Crystal & Space group & Method & Shear modulus [GPa] & Young's modulus [GPa] & Poisson ratio & Density [g/cm³] & Hydrostatic bulk modulus [GPa] & Universal anisotropy index \\
\hline
C6H8AuCl5N4 & C2/c & r2SCAN+rVV10 & 6.0 & 16.3 & 0.37 & 2.61 & 16.6 & 5.7 \\
Ba$_{10}$Sb$_4$O$_3$ & I4/mmm, no. 139 & r2SCAN+rVV10 & 22.5 & 57.2 & 0.27 & 5.65 & 41.9 & 0.07 \\
perovskite-type SmRh$_3$B & - & r²SCAN & 87.7 & 228 & 0.30 & 10.5 & 190 & 0.26 \\
SrMg$_2$ZnF$_8$ & Cmmm, no. 65 & r²SCAN & 33.7 & 89.8 & 0.33 & 3.78 & 88.6 & 3.2 \\
NiIrF6 & R-3 & r2SCAN+U & 30.2 & 74.0 & 0.22 & 6.25 & 41.6 & 2.8 \\
Na$_2$ZrMo$_3$O$_{12}$ & C2/c, no. 15 & r²SCAN & 29.6 & 75.4 & 0.27 & 4.56 & 53.4 & 0.79 \\
MoMnPt6 & P4/mmm & r²SCAN & 104 & 274 & 0.32 & 18.1 & 250 & 0.36 \\
Ba$_2$Mg$_6$ZnGa & R$\bar{3}$m, no. 166 & r²SCAN & 21.8 & 53.0 & 0.21 & 3.22 & 30.8 & 0.25 \\